DFT results

Formula, System, Method, Remark, Potential energy (relative to the slab at rest and the projectile far away) [eV]
bare (100) face of W, "one impact of a neutral 8 eV He atom, incident along the normal, on a line that passes 1.08 Å from W at the top and 1.44 Å from W 1.5 Å below the top, slab at 0 K, at the moment of the greatest force on the projectile", r2SCAN+rVV10 on r2SCAN geometries, "not checked against measurements; one trajectory, not a mean", 4.49
bare (111) face of Pt, "one impact of a neutral 14.3 eV Xe atom, incident angle 45° (0° = normal), undeflected path 1.40 Å from one Pt and 1.12 Å from a second, both in the topmost layer, sample at 0 K, frame with the highest force on the projectile", r2SCAN, "not checked against measurements; one trajectory, not a mean", 5.40
adsorbate-free buckled-dimer Si(100)-p(2×2) surface, "one impact of a neutral 50 eV Ar atom, normal impact on a slab at 0 K, aimed 0.1 Å away from the topmost Si, with a top Si atom 0.10 Å off the incident axis and another Si, 1.4 Å deep, 1.82 Å off it, taken when the force acting on the projectile is strongest", r2SCAN+rVV10 on r2SCAN geometries, "not checked against measurements; one trajectory, not a mean", 19.91
graphite(0001), "one impact of a neutral 14 eV Ar atom, incident at 60° from the normal, on a line that passes 1.42 Å from C at the top and 1.17 Å from C at the top, slab at 0 K, at the moment of the greatest force on the projectile", r2SCAN+rVV10 on r2SCAN geometries, "not checked against measurements; one trajectory, not a mean", 2.86
bare (111) face of Cu, "one impact of a neutral 50 eV Ar atom, incident along the normal, aimed at a point 0.1 Å from the middle of the widest gap between the top atoms, on a line that passes 1.36 Å from Cu at the top and 1.47 Å from Cu at the top, slab at 0 K, at the moment of the greatest force on the projectile", RPBE on r2SCAN geometries, "not checked against measurements; one trajectory, not a mean", 19.61